Calculated properties

We ran HSE on Zn3Cd2In2S8 (space group F222) (-3.6% biaxial strain in the (001) plane) and found that its first-shell Zn bond distance (max.) is 2.416 Å and its strain perpendicular to the (001) plane is 4.059 %.